compound, space group, method, remark, ΔH_mix relative to WMo2VS8 (Cm) and WMo2VO8 (Cm) [meV atom⁻¹]
VMo2WSO7, "Cm, No. 8", rVV10, doubtful: it includes the strain energy of another functional's geometry, 29.37